Compound & Symmetry & Case & Method & Remark & Result \\
\hline
thermal ALD of Cu on Cu(111) from [CuI]3, then Si2H6 & - & doses: 10 Pa for 2 s then 100 Pa for 10 s, with 5 s purges & a mean-field microkinetic model on optB88-vdW//rev-vdW-DF2 (worse than guessing on published processes) & this model missed its lab check; growth may be false or begin too cold, as the functionals may put it too far downhill; unlimited, CVD-like growth from an endless supply of gas & net Cu deposition per ALD cycle at 400 °C 46 atoms/nm² \\
diamond (carbon) & - & substitutional W dopant, charge 0, spin 1, about Td symmetry, nucleus: W with 12 C at 1.86 to 2.59 Å, part of the defect and with the most spin & r²SCAN on HSE06 geometries & transition-metal guests' couplings missed their lab check; the orbital term is left out, and may be large; the isotropic part lacks core polarization; in a test radical the isotropic part was over 25% off the all-electron value & b(¹⁸³W) (hyperfine tensor with A∥ = a + 2b) 0.00 MHz \\
N2H4* → NH2NH* + H* on Ir(111) precovered with 1.9 hfac nm⁻² & - & 1.61 nm² cell, hfac: hexafluoroacetylacetonate & harmonic transition-state theory on rev-vdW-DF2 & this method missed its lab check on clean surfaces' barriers; the barrier may be too high, as the path starts above the reactants' lowest state & log10(kf/s⁻¹) at 200 °C 3.1; log10(kf/s⁻¹) at 300 °C 4.9; log10(kf/s⁻¹) at 400 °C 6.2; log10(k_rev/s⁻¹) at 300 °C, per site at unit coverages 4.1 \\
clean Rh(111) & - & band of the skeletal bend at CH bonded to two C and Ru (mixed with the skeletal bend at Ru bonded to five C and three Rh; bend of CH bonded to two C and Ru; the higher in wavenumber of 2 such; 2 modes per cell) at the reacting site after the step RuCp2 → Ru(C5H5)* + C5H5*, 1.0 nm² cell & rev-vdW-DF2 & not checked against measurements; the product may have lower forms & infrared intensity per cell for polarization perpendicular to the surface 0.4 km/mol \\
HfSi2 & Cmcm & free-standing 1.48 nm diameter [100] nanowire, 39 atoms per repeat, as Hf13Si26 & r²SCAN & - & fractional coordination loss 1 − ⟨Z⟩/Z_bulk of the ideal cut (neighbors within 3.23 Å) 17 %; share of atoms with fewer nearest neighbours than in the bulk (ideal cut) 49 % \\
aluminum arsenide (AlAs) & F-43m, cubic & under a constant hydrostatic pressure of 8 GPa, in shear on (111) along [11-2], other stresses relaxed, stress and strain counted from the hydrostatic state & r²SCAN & - & ΔH_strain at 42% shear strain 210.2 meV per atom \\
the reaction SiH3Cl* → SiH2Cl* + H* on Ni-terminated δ-Ni2Si(100) (axes b < a < c) precovered with 5.7 CO per nm² & - & 1.05 nm² cell & harmonic transition-state theory on rev-vdW-DF2 & this method missed its lab check on clean surfaces' barriers; the layer rearranges into a higher form than its reference, and a lower one may exist; it may split as it lands & log10(kf/s⁻¹) at 200 °C 12.9; log10(kf/s⁻¹) at 300 °C 13.0; log10(kf/s⁻¹) at 400 °C 13.0 \\
gas-phase abstraction ScCp2Cl + SiCl3 → ScCp2 + SiCl4 & - & - & PBE0-D3(BJ)//ωB97X-D3(BJ) & the same calculation in ωB97M-V missed its lab check on transition metals' reaction enthalpies & enthalpy change of the reaction at 298 K 31.9 kJ mol⁻¹ \\
one scandium atom on an unsupported hexagonal BN monolayer with a 21.8° tilt boundary of five- and seven-membered rings, with N-N bonds & - & - & rev-vdW-DF2 on r²SCAN+rVV10 geometries & not checked against measurements; a trap on the path costs more to leave; from below, a trap on the path costs more to leave; the highest hop lies on one face, not in the crossing & out-of-plane diffusion barrier across the sheet from the top side, from the landing site 0.63 eV; through-layer migration barrier for an atom landing on the lower face, relative to its landing site 0.86 eV \\
non-crystalline In–Ga–Zn oxide with [In]:[Ga]:[Zn] = 3:1:2 & - & In atom (neighbours O at 2.06, 2.13, 2.19, 2.22 and 2.22 Å; nearest metal Ga at 3.04 Å; 1.96 Å from the defect) at an O vacancy (charge +2; the missing O was bonded to 2 In, 1 Ga and 1 Zn; nearest metals In at 2.0 Å, Ga at 2.1 Å, In at 2.6 Å, Zn at 2.8 Å and Zn at 3.2 Å) & r²SCAN & not checked against measurements; a learned potential made the glass; includes a lasting rearrangement of the glass; without the cell's charged background, about 0.2 eV higher per unit of positive charge; with the core hole its sign may differ & initial-state contribution to the In 1s binding energy shift from the average over In atoms in the defect-free film 0.43 eV; In 1s binding energy shift without final-state effects, relative to the same atom in the absence of the defect 0.51 eV \\
non-crystalline In–Ga–Zn oxide with [In]:[Ga]:[Zn] = 2:3:1 & - & H atom (neighbours Zn at 1.64 Å (which has 3 O), Zn at 1.66 Å (3 O); nearest O at 2.48 and 2.77 Å) at an O vacancy holding one H (charge -1; as H on metal; the missing O was bonded to 1 In, 1 Ga and 2 Zn; nearest metals Zn at 1.8 Å, Zn at 1.9 Å, Ga at 2.1 Å, In at 2.4 Å and In at 3.4 Å) & r²SCAN & such values missed their lab check, which had only other elements; a learned potential made the glass; metals trap two of the electrons, and in HSE06 such forms are almost never as stable as charge +1; the sign means little, as η is near 1 & ²H quadrupole coupling constant C_Q -0.044 MHz; asymmetry ηQ of the quadrupole coupling tensor 0.89 \\
porous organosilicate glass (SiCOH) with two methyl groups to three Si (modelled as Si27C18O45H54) & - & reaction Si-CH3 + HBr → Si-Br + CH4 of one molecule with one Si-CH3 bond, at one 1.84 Å bond picked as typical, with the attacked Si bonded to 3 O and 1 C, and the leaving C to 3 H and 1 Si at angles of 110°, 111° and 112° to the bond & rev-vdW-DF2 on r²SCAN+rVV10 geometries & barely checked against measurements; the glass is a bond-switching model; probably about 0.2 eV too low, to judge by coupled cluster on molecules & relative TS energy ΔETS (w.r.t. the gas-phase reactant and guest-free glass) 1.51 eV; activation energy Ea from the lowest-energy pre-reaction state at the bond 1.90 eV \\